DFT results

crystal & symmetry & functional & calculated band gap [eV] \\
\hline
KHCO$_{3}$ & #1 & DFT (r2SCAN) & 5.79 \\